DFT results

TiNiGe(010) surface (space group Pnma), 3.8 Å film by DFT-PBE → work function 4.4 eV
ThNi, (100)-oriented film, about 14 Å thick, with La for the outermost Th by DFT-PBEsol → work function 2.3 eV
α-Zr(0001) surface, 7.8 Å film by DFT-PBEsol → work function 4.3 eV [experiment: Zr (P63/mmc): work function 4.05 eV (thermionic)]
NiP(010) surface (space group Pbca), 6.9 Å film by DFT-PBE → work function 5.2 eV
TiNi3Al2(11-20) surface (space group P-3m1), 6.1 Å film by DFT-PBE → work function 4.3 eV
orthorhombic TiNiSi(001) surface, 10.5 Å film by DFT-PBE → work function 3.9 eV
rocksalt ScN(001) surface, 8.9 Å film by DFT-PBEsol → work function 3.6 eV
TiNbSi2(100) surface (space group Immm), 5.4 Å film by DFT-PBEsol → work function 3.9 eV
orthorhombic CrB(001) surface, 4.4 Å film by WC (remark: doubtful) → work function 4.5 eV [experiment: CrB (Cmcm): work function 3.02 eV (extrapolated to 0 K from linear high-temperature dependence)]
BaSi2 (space group P6/mmm), (11-20) surface, 10.2 Å film by optB88-vdW → work function 3.3 eV
epsilon-FeSi (space group P213), (001) surface, 11.0 Å film by DFT-PBE (remark: doubtful) → work function 4.6 eV
AuCu(11-20) surface (space group P-6m2), 4.3 Å film by DFT-r2SCAN → work function 5.0 eV